First-principles data

Task: estimate the MACE-MPA-0 (machine-learned potential) result for Co2 Mn1 Ni2 (space group C2/m) (remark: doubtful: the cell and its end members may not have kept one structure).
Answer: mixing enthalpy with respect to I4/m MnNi₄ and I4/m MnCo₄ 8.533 meV atom⁻¹